DFT results

amorphous SiO2 with 4.1 Si-CH3 per nm², O atom (in a molecule with no bond to the surface; bonded to C; accepting an H bond from O) of intact adsorbed hexafluoroacetylacetone (enol), coverage 0.69 per nm² / r2SCAN ΔSCF on r2SCAN+rVV10 geometries (remark: its lab check passed, but had no case like this; one small patch, and a learned potential made the glass; at best metastable, as a reacted form is lower) / core-level O 1s binding energy (from the vacuum level of the adsorbate-free surface, calibrated to one measured line): 537.41 eV / core-level O 1s binding-energy shift (relative to the substrate's own line): 0.08 eV / initial-state part of the O 1s shift (relative to the substrate's own line): 0.69 eV / final-state (screening) part of the O 1s shift (relative to the substrate's own line): -0.61 eV